{"formula": "CuAu-ordered Ga2PAs", "sg": "P-4m2", "case": "+2% biaxial strain in the (001) plane, other dimensions held", "xc": "PBEsol", "remark": "doubtful", "long-wavelength refractive index (mean over directions)": 3.655}
{"formula": "MgCdZn2O4", "sg": "#6", "case": "-1% biaxial strain in the (010) plane", "xc": "PBEsol", "remark": "doubtful", "long-wavelength refractive index (mean over directions)": 2.254}